First-principles data

Al4 Ni2 Pt1 Ru1 [P4mm], neutral Pt-site vacancy, pure-element reservoirs, 32-atom supercell / DFT-HSE06 (remark: doubtful: it includes the strain energy of another functional's geometry) / formation energy 2.11 eV
Al4 Cu3 Pt2 [P2/m], Pd atom occupying a Cu lattice site (next to 5 Al, 2 Cu and 3 Pt), substituted fraction x = 1/12 / DFT-r2SCAN / substitution energy -1.13 eV